{"compound": "Ge1 N2 O1 Si1", "space_group": "Cm", "system": "uniaxially strained by -3% along [010]", "method": "HSE06@PBE", "calculated energy gap [eV]": 4.9}